AgCd2AlO4 (I-42m, #121), antisite Cd on the Ag sublattice, atomic chemical potentials pinned by the products of host decomposition; r²SCAN with HSE06 band edges (remark: further charges may be stable; Its formation energy is below zero at every Fermi level, so either the crystal takes up this defect in bulk, or a competing phase that would limit it isn't listed); formation energy with Fermi level at valence band top (charge 0) -0.21 eV
Na2Sb4O7 (C2/c, #15), vanadium substitutional on Sb, at (0.21, 0.43, 0.28), Wyckoff 8f, defect E_form minimized over allowed chemical potentials; r²SCAN with HSE06 band edges; formation energy with Fermi level at valence band top (charge +1) -0.36 eV; formation energy with Fermi level at valence band top (charge 0) 2.11 eV; formation energy with Fermi level at valence band top (charge -1) 5.40 eV
lutetium pyrogermanate (P-1, #2), Al substitutional on Ge, 2i site, fractional coordinates 0.3, 0.33, 0.73, growth regime where this defect forms most readily; r²SCAN with HSE06 band edges (remark: further charges may be stable); formation energy with Fermi level at valence band top (charge 0) 2.23 eV; formation energy with Fermi level at valence band top (charge -1) 3.46 eV
tetragonal scheelite BiVO4 (I41/a), Cr on V's site, in the growth that favours it most; r²SCAN with HSE06 band edges (remark: further charges may be stable); formation energy with Fermi level at valence band top (charge +1) -1.50 eV; formation energy with Fermi level at valence band top (charge 0) 0.46 eV; formation energy with Fermi level at valence band top (charge -1) 2.41 eV
BaHf(BO3)2 (R-3c, #167), antisite Hf on the Ba sublattice, defect formation energy minimized over growth conditions; r²SCAN with HSE06 band edges; formation energy with Fermi level at valence band top (charge +1) 0.31 eV
Ba2BiSbO6 (R-3, #148), antisite Bi on the Ba sublattice, defect formation energy minimized over growth conditions; r²SCAN with HSE06 band edges (remark: further charges may be stable); formation energy with Fermi level at valence band top (charge +1) -0.42 eV
Pb2Ti3O8 (C2/m), Nb on Ti's site, site 4h at 0 0.26 0.5, in the growth that favours it most; r²SCAN+rVV10 with HSE06 band edges; formation energy with Fermi level at valence band top (charge +1) -1.59 eV; formation energy with Fermi level at valence band top (charge 0) 0.69 eV
K2NiF4-type Ca2GeO4 (I4/mmm), Al on Ge's site, in the growth that favours it most; r²SCAN with HSE06 band edges (remark: further charges may be stable); formation energy with Fermi level at valence band top (charge 0) 0.38 eV; formation energy with Fermi level at valence band top (charge -1) 1.45 eV
epsilon-silver vanadium oxide, Si substitutional on vanadium, 4i site, fractional coordinates 0.37, 0, 0.58, in equilibrium with the competing phases the host would decompose into; r²SCAN with HSE06 band edges; formation energy with Fermi level at valence band top (charge -1) 3.41 eV
AgMoO2(PO4) (P21/c, #14), O interstitial, defect formation energy minimized over growth conditions; r²SCAN with HSE06 band edges; formation energy with Fermi level at valence band top (charge +2) 0.32 eV; formation energy with Fermi level at valence band top (charge +1) 0.96 eV
ferroelectric orthorhombic hafnium oxide, Cr substitutional on Hf, defect formation energy minimized over growth conditions; r²SCAN with HSE06 band edges; formation energy with Fermi level at valence band top (charge -4) 19.57 eV
silver zinc phosphate (P21, #4), Mn substitutional on Zn, Wyckoff position 2a at (0.06, 0.69, 0.67), chemical potentials set by the host's decomposition phases; r²SCAN with HSE06 band edges (remark: further charges may be stable); formation energy with Fermi level at valence band top (charge +1) -0.38 eV; formation energy with Fermi level at valence band top (charge 0) 0.78 eV
2H-copper scandium oxide, Sm substitutional on Cu, defect formation energy minimized over growth conditions; r²SCAN with HSE06 band edges; formation energy with Fermi level at valence band top (charge +2) 0.69 eV
KZn2(BO3)Cl2 (R32, #155), S substitutional on Cl, defect formation energy minimized over growth conditions; r²SCAN with HSE06 band edges; formation energy with Fermi level at valence band top (charge +3) 0.25 eV; formation energy with Fermi level at valence band top (charge +2) 0.20 eV; formation energy with Fermi level at valence band top (charge +1) 0.67 eV
ordered Sc0.125Ga0.875N (Cm, #8), Eu substitutional on Sc, defect formation energy minimized over growth conditions; r²SCAN with HSE06 band edges; formation energy with Fermi level at valence band top (charge +1) 0.78 eV
V2O3(SeO3)2 (P21/c, #14), Pm substitutional on vanadium, 4e (0.39, 0.13, 0.63), under optimal growth conditions for forming this defect; r²SCAN+rVV10 with HSE06 band edges (remark: further charges may be stable); formation energy with Fermi level at valence band top (charge +1) 2.04 eV; formation energy with Fermi level at valence band top (charge 0) 3.43 eV; formation energy with Fermi level at valence band top (charge -2) 7.38 eV